First-principles data

ZrHCl3(ads) → ZrCl3(ads) + H(ads) on Al-terminated D023-ZrAl3(110) | harmonic transition-state theory on optB88-vdW//rev-vdW-DF2 (remark: the same calculation in rev-vdW-DF2 missed its lab check on barriers) | log10(k1/s⁻¹), forward step, T = 200 °C 6.2 | log10(k1/s⁻¹), forward step, T = 300 °C 7.5 | log10(k1/s⁻¹), forward step, T = 400 °C 8.5 | log10 of the reverse rate coefficient in s⁻¹ per surface site at 300 °C, for unit coverages of the reacting species 11.6
Ir(cod)(a) + O(a) → Ir(a) + cyclo[CH(O)CH2CH2CHCHCH2CH2CH](a) on the Ir(100) facet, cod: 1,5-cyclooctadiene | harmonic transition-state theory on RPBE//rev-vdW-DF2 (remark: only an estimate, as no saddle converged) | common logarithm of the rate constant of the forward reaction in s⁻¹ per site, at 200 °C and unit coverages -17.5 | common logarithm of the rate constant of the forward reaction in s⁻¹ per site, at 300 °C and unit coverages -12.4 | common logarithm of the rate constant of the forward reaction in s⁻¹ per site, at 400 °C and unit coverages -8.7 | log10 of the reverse rate coefficient in s⁻¹ per surface site at 300 °C, for unit coverages of the reacting species 4.9
surface step Ni(PF3)(ads) → Ni(ads) + PF3(ads) on Ni2Al3(10-11) with Al termination | harmonic transition-state theory on rev-vdW-DF2 (remark: this method missed its lab check on barriers; the barrier may be too low, as DFT didn't follow the whole path; an earlier saddle may be higher) | log10(k1/s⁻¹), forward step, T = 200 °C 3.2 | log10(k1/s⁻¹), forward step, T = 300 °C 4.9 | log10(k1/s⁻¹), forward step, T = 400 °C 6.1
reaction Ti(CH3)Cl3* → Ti(CH3)Cl2* + Cl* on Al-terminated γ-TiAl(110) precovered with 8.8 Cl per nm², 1.37 nm² cell | harmonic transition-state theory on RPBE//rev-vdW-DF2 (remark: the surface itself rearranges; the layer rearranges into a lower form than its reference; an adsorbed state may be short-lived; counts from the reactant's rearranged layer; the top may be too high, as its layer is in a higher form than the reactant's; the search may have missed a lower arrangement of the layer; may include a further rebuilding of the surface; the layer is metastable; only an estimate, as no saddle converged; may be too fast, as any rise to the separated fragments isn't counted; the reactant is unbound in this method, so this means little) | log10(k1/s⁻¹), forward step, T = 200 °C -38.1 | log10(k1/s⁻¹), forward step, T = 300 °C -29.7 | log10(k1/s⁻¹), forward step, T = 400 °C -23.8
the reaction CHC* → C2* + H* on Si-terminated NbSi2(10-12) precovered with 11.7 Si per nm², 1.53 nm² cell | harmonic transition-state theory on r2SCAN+rVV10//rev-vdW-DF2 (remark: the same calculation in rev-vdW-DF2 missed its lab check on clean surfaces' barriers; the surface itself rearranges; the layer has a lower arrangement that the search missed; the barrier may be too high, as the path starts above the reactants' lowest state; a lower path, on which other bonds change too, may exist) | log10(k1/s⁻¹), forward step, T = 200 °C -6.1 | log10(k1/s⁻¹), forward step, T = 300 °C -2.5 | log10(k1/s⁻¹), forward step, T = 400 °C 0.0
the reaction CH3CH(CH3)NC(CH2)NCH(CH3)CH3* → CH3CH(CH3)NC(CH)NCH(CH3)CH3* + H* on Co/Si-terminated CoSi2(110) | harmonic transition-state theory on optB88-vdW//rev-vdW-DF2 (remark: the same calculation in rev-vdW-DF2 missed its lab check on barriers) | log10(k1/s⁻¹), forward step, T = 200 °C 6.3 | log10(k1/s⁻¹), forward step, T = 300 °C 7.5 | log10(k1/s⁻¹), forward step, T = 400 °C 8.4 | log10 of the reverse rate coefficient in s⁻¹ per surface site at 300 °C, for unit coverages of the reacting species 6.2
reaction Ni(EtCp)* + H* → Ni* + EtCpH* on Al-terminated NiAl(100), EtCpH: 1-ethylcyclopentadiene | harmonic transition-state theory on optB88-vdW//rev-vdW-DF2 (remark: the same calculation in rev-vdW-DF2 missed its lab check on barriers; the saddle is only one stage's, and another may be higher; DFT didn't follow the whole path; the saddle is mainly another motion than the bond's breaking) | common logarithm of the rate constant of the forward reaction in s⁻¹ per site, at 200 °C and unit coverages -7.7 | common logarithm of the rate constant of the forward reaction in s⁻¹ per site, at 300 °C and unit coverages -4.4 | common logarithm of the rate constant of the forward reaction in s⁻¹ per site, at 400 °C and unit coverages -2.2 | log10 of the reverse rate coefficient in s⁻¹ per surface site at 300 °C, for unit coverages of the reacting species -1.8
reaction Ti(N(CH3)2)2Cl2* + H* → Ti(N(CH3)2)2Cl* + HCl* on Si-terminated C54-TiSi2(111) precovered with 13.9 H per nm², 1.36 nm² cell | harmonic transition-state theory on optB88-vdW//rev-vdW-DF2 (remark: the same calculation in rev-vdW-DF2 missed its lab check on clean surfaces' barriers; the surface itself rearranges; the barrier may be too high, as the path starts above the reactants' lowest state; the layer rearranges into a higher form than its reference, and a lower one may exist; may include a further rebuilding of the surface; may be too fast, as any rise to the separated fragments isn't counted) | common logarithm of the rate constant of the forward reaction in s⁻¹ per site, at 200 °C and unit coverages -11.6 | common logarithm of the rate constant of the forward reaction in s⁻¹ per site, at 300 °C and unit coverages -7.2 | common logarithm of the rate constant of the forward reaction in s⁻¹ per site, at 400 °C and unit coverages -4.2
the reaction HCOOH* → CHOH* + O* on Ru(0001) precovered with 4.9 C2H5 per nm², 1.02 nm² cell | harmonic transition-state theory on optB88-vdW//rev-vdW-DF2 (remark: the same calculation in rev-vdW-DF2 missed its lab check on clean surfaces' barriers; the layer has a lower arrangement that the search missed; the barrier may be too high, as the path starts above the reactants' lowest state; the search may have missed a lower arrangement of the layer) | log10(k1/s⁻¹), forward step, T = 200 °C 0.5 | log10(k1/s⁻¹), forward step, T = 300 °C 2.5 | log10(k1/s⁻¹), forward step, T = 400 °C 3.9 | log₁₀ of the reaction probability per gas-surface collision at 300 °C, without blocking by the layer -8.0
reaction RhCp(CO)2* → RhCp(CO)* + CO* on Rh(100) | harmonic transition-state theory on optB88-vdW//rev-vdW-DF2 (remark: the same calculation in rev-vdW-DF2 missed its lab check on barriers; an adsorbate's ring lies on the surface, and has nearly left its metal) | log10(k1/s⁻¹), forward step, T = 200 °C 11.4 | log10(k1/s⁻¹), forward step, T = 300 °C 11.7 | log10(k1/s⁻¹), forward step, T = 400 °C 11.9
reaction Cu(P(CH3)3)(acac)* → Cu(P(CH3)3)* + acac* on Al-terminated θ-CuAl2(001) precovered with 1.6 acac per nm², 1.83 nm² cell, acac: acetylacetonate | harmonic transition-state theory on RPBE//rev-vdW-DF2 (remark: the surface itself rearranges; an adsorbed state may be short-lived; it may split as it lands; the layer rearranges into a higher form than its reference, and a lower one may exist; only an estimate, as no saddle converged; may be too fast, as any rise to the separated fragments isn't counted) | log10(k1/s⁻¹), forward step, T = 200 °C 8.7 | log10(k1/s⁻¹), forward step, T = 300 °C 9.4 | log10(k1/s⁻¹), forward step, T = 400 °C 9.8
reaction cyclo[C(CH3)(Si)CHCHCHCH]* → (MeCp)* + Si* on Si-terminated ZrSi2(021) (axes c < a < b) | harmonic transition-state theory on rev-vdW-DF2 (remark: this method missed its lab check on barriers) | log10(k1/s⁻¹), forward step, T = 200 °C 9.9 | log10(k1/s⁻¹), forward step, T = 300 °C 10.3 | log10(k1/s⁻¹), forward step, T = 400 °C 10.6 | log10 of the reverse rate coefficient in s⁻¹ per surface site at 300 °C, for unit coverages of the reacting species 7.8
dissociation of BH2N(C(CH3)(NCH(CH3)2))(CH(CH3)2)* into iPr-amd* and BH2* on the Co(0001) surface, iPr-amd: N,N'-diisopropylacetamidinate | harmonic transition-state theory on optB88-vdW//rev-vdW-DF2 (remark: the same calculation in rev-vdW-DF2 missed its lab check on barriers; a lower, chelated state may have been missed) | log10(k1/s⁻¹), forward step, T = 200 °C 3.6 | log10(k1/s⁻¹), forward step, T = 300 °C 5.4 | log10(k1/s⁻¹), forward step, T = 400 °C 6.6
reaction Ru(Me-amd)2(CO)2* → Ru(CH3NC(CH3)NCH2)(Me-amd)(CO)2* + H* on Al-terminated RuAl(100) precovered with 2.5 CH3 per nm², 1.61 nm² cell, Me-amd: N,N'-dimethylacetamidinate | harmonic transition-state theory on r2SCAN+rVV10//rev-vdW-DF2 (remark: the same calculation in rev-vdW-DF2 missed its lab check on clean surfaces' barriers; the barrier may be far too high, as the path may not begin at the reactant's lowest pose; may be too fast, as any rise to the separated fragments isn't counted) | log10(k1/s⁻¹), forward step, T = 200 °C -2.8 | log10(k1/s⁻¹), forward step, T = 300 °C 0.1 | log10(k1/s⁻¹), forward step, T = 400 °C 2.1
reaction Pt(CH3)3(Cp)* → Pt(CH3)2(Cp)* + CH3* on Si-terminated PtSi(011) (axes b < a < c) precovered with 3.8 N(CH3)2 per nm², 1.58 nm² cell | harmonic transition-state theory on r2SCAN+rVV10//rev-vdW-DF2 (remark: the same calculation in rev-vdW-DF2 missed its lab check on clean surfaces' barriers; may be too fast, as any rise to the separated fragments isn't counted) | log10(k1/s⁻¹), forward step, T = 200 °C 2.6 | log10(k1/s⁻¹), forward step, T = 300 °C 4.3 | log10(k1/s⁻¹), forward step, T = 400 °C 5.5 | log₁₀ of the reaction probability per gas-surface collision at 300 °C, without blocking by the layer -9.0
the reaction (Cp)* → cyclo[CCHCHCHCH]* + H* on Ni-terminated δ-Ni2Si(100) (axes b < a < c) precovered with 15.3 Si per nm², 1.05 nm² cell | harmonic transition-state theory on optB88-vdW//rev-vdW-DF2 (remark: the same calculation in rev-vdW-DF2 missed its lab check on clean surfaces' barriers; the surface itself rearranges; the barrier may be too high, as the path starts above the reactants' lowest state) | log10(k1/s⁻¹), forward step, T = 200 °C -1.8 | log10(k1/s⁻¹), forward step, T = 300 °C 1.0 | log10(k1/s⁻¹), forward step, T = 400 °C 3.0
the reaction MoF5* → MoF4* + F* on Si-terminated Mo3Si(110) precovered with 14.8 F per nm², 1.35 nm² cell | harmonic transition-state theory on optB88-vdW//rev-vdW-DF2 (remark: the same calculation in rev-vdW-DF2 missed its lab check on clean surfaces' barriers; the surface itself rearranges; an adsorbed state may be short-lived; the layer has a lower arrangement that the search missed; the layer rearranges into a higher form than its reference, and a lower one may exist; may include a further rebuilding of the surface; only an estimate, as no saddle converged; may be too fast, as any rise to the separated fragments isn't counted) | log10(k1/s⁻¹), forward step, T = 200 °C -6.2 | log10(k1/s⁻¹), forward step, T = 300 °C -3.0 | log10(k1/s⁻¹), forward step, T = 400 °C -0.8
the reaction MoO2(acac)2* → MoO(acac)2* + O* on Mo(110) precovered with 9.1 CO per nm², 1.75 nm² cell, acac: acetylacetonate | harmonic transition-state theory on optB88-vdW//rev-vdW-DF2 (remark: the same calculation in rev-vdW-DF2 missed its lab check on clean surfaces' barriers; the barrier may be too high, as the path starts above the reactants' lowest state; may be too fast, as any rise to the separated fragments isn't counted) | log10(k1/s⁻¹), forward step, T = 200 °C 5.2 | log10(k1/s⁻¹), forward step, T = 300 °C 6.4 | log10(k1/s⁻¹), forward step, T = 400 °C 7.2 | log₁₀ of the reaction probability per gas-surface collision at 300 °C, without blocking by the layer 0.0
the reaction Al(CH3CH(CH2)CH3)(dmap)* → Al(CH3CH(CH2)CH3)* + dmap* on Al/Cu-terminated η2-CuAl(001) (axes b < c < a), dmap: 1-dimethylamino-2-propoxide | harmonic transition-state theory on r2SCAN+rVV10//rev-vdW-DF2 (remark: the same calculation in rev-vdW-DF2 missed its lab check on barriers; DFT didn't follow the whole path) | log10(k1/s⁻¹), forward step, T = 200 °C -3.6 | log10(k1/s⁻¹), forward step, T = 300 °C -0.7 | log10(k1/s⁻¹), forward step, T = 400 °C 1.4 | log10 of the reverse rate coefficient in s⁻¹ per surface site at 300 °C, for unit coverages of the reacting species 4.6
CH3C(CH2)O* → CH3C(CH)O* + H* on Pt(111) | harmonic transition-state theory on r2SCAN+rVV10//rev-vdW-DF2 (remark: the same calculation in rev-vdW-DF2 missed its lab check on barriers) | log10(k1/s⁻¹), forward step, T = 200 °C 8.6 | log10(k1/s⁻¹), forward step, T = 300 °C 9.4 | log10(k1/s⁻¹), forward step, T = 400 °C 10.0 | log10 of the reverse rate coefficient in s⁻¹ per surface site at 300 °C, for unit coverages of the reacting species 6.0
MoF6* → MoF5* + F* on the Mo/Si-terminated (110) surface of tetragonal MoSi2 | harmonic transition-state theory on r2SCAN+rVV10//rev-vdW-DF2 (remark: the same calculation in rev-vdW-DF2 missed its lab check on barriers; DFT didn't follow the whole path) | log10(k1/s⁻¹), forward step, T = 200 °C 9.4 | log10(k1/s⁻¹), forward step, T = 300 °C 10.0 | log10(k1/s⁻¹), forward step, T = 400 °C 10.4 | log10 of the reverse rate coefficient in s⁻¹ per surface site at 300 °C, for unit coverages of the reacting species -2.7 | log10 γ at 300 °C, γ = reaction probability per gas-surface collision 0.0
dissociation of adsorbed SiHCl3 into adsorbed SiCl3 and H on Ni/Si-terminated NiSi(111) with 7.8 preadsorbed Ni atoms per nm², 1.16 nm² cell | harmonic transition-state theory on optB88-vdW//rev-vdW-DF2 (remark: the same calculation in rev-vdW-DF2 missed its lab check on clean surfaces' barriers; an adsorbed state may be short-lived; it may split as it lands; no saddle, as the path falls straight to the products; may be too fast, as any rise to the separated fragments isn't counted) | log10(k1/s⁻¹), forward step, T = 200 °C 11.1 | log10(k1/s⁻¹), forward step, T = 300 °C 11.3 | log10(k1/s⁻¹), forward step, T = 400 °C 11.5
hydrogen transfer from adsorbed NH2 to the Si-terminated HfSi(210) surface (b < c < a setting) to form adsorbed NH | harmonic transition-state theory on r2SCAN+rVV10//rev-vdW-DF2 (remark: the same calculation in rev-vdW-DF2 missed its lab check on barriers) | log10(k1/s⁻¹), forward step, T = 200 °C 3.6 | log10(k1/s⁻¹), forward step, T = 300 °C 5.2 | log10(k1/s⁻¹), forward step, T = 400 °C 6.4 | log10 of the reverse rate coefficient in s⁻¹ per surface site at 300 °C, for unit coverages of the reacting species -0.6
Ta(CH3)3(NH3)Cl2* → Ta(CH3)3Cl2* + NH3* on TaN(10-11) (ε phase, N-term.) | harmonic transition-state theory on rev-vdW-DF2 (remark: this method missed its lab check on barriers) | log10(k1/s⁻¹), forward step, T = 200 °C 9.4 | log10(k1/s⁻¹), forward step, T = 300 °C 10.4 | log10(k1/s⁻¹), forward step, T = 400 °C 11.1 | log10 of the reverse rate coefficient in s⁻¹ per surface site at 300 °C, for unit coverages of the reacting species -0.5